[PBEsol] Rb, (001)-oriented slab, about 11 Å thick, with sodium in place of the outermost rubidium: mean distance to the nearest neighbour = 4.235 Å, height between the outermost atoms = 5.573 Å, distance from a replaced site to the nearest atom of the rest of the film = 4.235 Å
[HSE06] ZrPbO4 (I41/a), (110) surface, 7.4 Å film: mean distance to the nearest neighbour = 2.043 Å, distance between the film's outermost nuclei = 5.826 Å, shortest distance between two atoms = 1.968 Å
[r²SCAN] ZnIn₂GeN₄(1 0 0) (I4̄2m), 4.8-Å-thick slab: mean distance to the nearest neighbour = 1.889 Å, distance between the film's outermost nuclei = 4.363 Å, shortest distance between two atoms = 1.809 Å
[PBEsol] Mg2Sn5 (P4/mbm), (100) surface, 15.6 Å film: mean distance to the nearest neighbour = 3.058 Å, distance between the film's outermost nuclei = 14.25 Å, shortest distance between two atoms = 3.002 Å
[r²SCAN] CaLa₄Y(1 0 1) (P4/mmm), 10.7-Å-thick slab: mean distance to the nearest neighbour = 3.543 Å, distance between the film's outermost nuclei = 9.361 Å, shortest distance between two atoms = 3.405 Å
[PBEsol] MnFeCoNi(112̄0) (P3m1), 3.7-Å-thick slab (remark: doubtful: the cells may differ in a second way, such as a distortion that only some of them made, so their differences needn't come from the stated change): mean distance to the nearest neighbour = 2.348 Å, distance between the film's outermost nuclei = 3.075 Å
[r²SCAN] Co₂PdNi(112̄0) (P6̄m2), 3.8-Å-thick slab: mean distance to the nearest neighbour = 2.375 Å, distance between the film's outermost nuclei = 2.831 Å, shortest distance between two atoms = 2.209 Å
[HSE06] InAl₃P₃Sb(112̄0) (R3m), 8.1-Å-thick slab: mean distance to the nearest neighbour = 2.402 Å, distance between the film's outermost nuclei = 7.253 Å, shortest distance between two atoms = 2.322 Å
[r²SCAN] Y5CS5 (C2/m), (010) surface, 8.1 Å film: mean distance to the nearest neighbour = 2.604 Å, distance between the film's outermost nuclei = 6.567 Å, shortest distance between two atoms = 2.465 Å
[r2SCAN+D3(BJ)] TaSn₃S₆Se₂ (Pm), atomically thin sheet, 1-layer: mean distance to the nearest neighbour = 2.539 Å, height between the outermost atoms = 3.175 Å, lattice constant a = 3.620 Å, lattice constant b = 12.98 Å
[r²SCAN] Cu (R-3m), (10-11) surface, 10.8 Å film: mean distance to the nearest neighbour = 2.490 Å, distance between the film's outermost nuclei = 9.403 Å, shortest distance between two atoms = 2.448 Å
[r²SCAN] LaIrCoO₆(112̄0) (P312), 7.6-Å-thick slab: mean distance to the nearest neighbour = 1.883 Å, distance between the film's outermost nuclei = 7.255 Å, shortest distance between two atoms = 1.679 Å
[rev-vdW-DF2] HgTlF₆ (P1̄), atomically thin sheet, 1-layer: mean distance to the nearest neighbour = 2.078 Å, height between the outermost atoms = 2.886 Å, lattice constant a = 5.589 Å, lattice constant b = 5.601 Å
[r²SCAN] TiMnSb(0 1 0) (Pnma), 7.6-Å-thick slab (remark: doubtful): mean distance to the nearest neighbour = 2.693 Å, distance between the film's outermost nuclei = 6.501 Å, shortest distance between two atoms = 2.627 Å
[PBEsol] CaAuInGa(1 0 0) (C2/m), 5.2-Å-thick slab: mean distance to the nearest neighbour = 2.784 Å, distance between the film's outermost nuclei = 3.545 Å, shortest distance between two atoms = 2.615 Å
[PBEsol] VSn2 (P6222), (0001) surface, 12.1 Å film (remark: doubtful): mean distance to the nearest neighbour = 2.797 Å, distance between the film's outermost nuclei = 10.10 Å, shortest distance between two atoms = 2.721 Å
[PBEsol] TbPd₂Sn, (110)-oriented slab, about 10 Å thick, with lead in place of the outermost tin: mean distance to the nearest neighbour = 2.808 Å, height between the outermost atoms = 7.673 Å, distance from a replaced site to the nearest atom of the rest of the film = 2.887 Å
[PBEsol] PrCo₂B₂(1 0 1) (I4/mmm), 9.9-Å-thick slab: mean distance to the nearest neighbour = 2.119 Å, distance between the film's outermost nuclei = 8.692 Å, shortest distance between two atoms = 1.883 Å
[HSE06] ZnMoO₄(0 1 0) (P2₁/c), 10.2-Å-thick slab: mean distance to the nearest neighbour = 1.761 Å, distance between the film's outermost nuclei = 8.742 Å, shortest distance between two atoms = 1.678 Å
[HSE06] ordered In₀.₂₅Al₀.₇₅P(0 1 0) (Cm), 9.8-Å-thick slab: mean distance to the nearest neighbour = 2.362 Å, distance between the film's outermost nuclei = 8.485 Å, shortest distance between two atoms = 2.297 Å
[PBEsol] MgCdHgS3, (010) film, about 8 Å thick ({100} on the underlying tetragonal axes), with Te for the outermost S: mean distance to the nearest neighbour = 2.524 Å, height between the outermost atoms = 7.684 Å, distance from a replaced site to the nearest atom of the rest of the film = 2.690 Å
[r²SCAN] VNi₅(1 1 0) (C2/m), 9.4-Å-thick slab: mean distance to the nearest neighbour = 2.403 Å, distance between the film's outermost nuclei = 8.189 Å, shortest distance between two atoms = 2.368 Å
[PBEsol] PdAuAg, (100)-oriented slab, ≈9-Å-thick layer with the outermost Ag substituted by Cd, indices in the ordered crystal's lattice basis: mean distance to the nearest neighbour = 2.778 Å, height between the outermost atoms = 7.408 Å, distance from a replaced site to the nearest atom of the rest of the film = 2.782 Å
[r2SCAN+D3(BJ)] ordered In₀.₅Ga₀.₅Se (P3m1), atomically thin sheet, 1-layer: mean distance to the nearest neighbour = 2.556 Å, height between the outermost atoms = 5.074 Å, lattice constant a = 3.876 Å
[r²SCAN] Ta10W (C2/m), (001) surface, 12.3 Å film: mean distance to the nearest neighbour = 2.717 Å, distance between the film's outermost nuclei = 11.11 Å, shortest distance between two atoms = 2.552 Å
[r²SCAN] MnCu3Al4 (P4/mmm), (110) surface, 8.2 Å film: mean distance to the nearest neighbour = 2.546 Å, distance between the film's outermost nuclei = 6.440 Å, shortest distance between two atoms = 2.510 Å
[r²SCAN] Ge₃C₂(1 1 0) (Imm2), 4.9-Å-thick slab: mean distance to the nearest neighbour = 2.001 Å, distance between the film's outermost nuclei = 4.973 Å, shortest distance between two atoms = 1.911 Å
[HSE06] CaLa₂ThN₄(1 0 0) (I4/mmm), 10.2-Å-thick slab: mean distance to the nearest neighbour = 2.387 Å, distance between the film's outermost nuclei = 7.754 Å, shortest distance between two atoms = 2.310 Å
[r²SCAN] NbNiAl₂(1 1 0) (P4/mmm), 4.0-Å-thick slab: mean distance to the nearest neighbour = 2.503 Å, distance between the film's outermost nuclei = 2.052 Å, shortest distance between two atoms = 2.429 Å
[r²SCAN] CdSnBi2 (I-42d), (110) surface, 4.7 Å film: mean distance to the nearest neighbour = 2.843 Å, distance between the film's outermost nuclei = 3.506 Å, shortest distance between two atoms = 2.825 Å
[PBEsol] Ag2SnTe3 (Fdd2), (010) surface, 6.8 Å film: mean distance to the nearest neighbour = 2.738 Å, distance between the film's outermost nuclei = 4.998 Å, shortest distance between two atoms = 2.733 Å
[PBEsol] U2AsN2 (P-3m1), (11-20) surface, 7.6 Å film: mean distance to the nearest neighbour = 2.286 Å, distance between the film's outermost nuclei = 5.778 Å, shortest distance between two atoms = 2.127 Å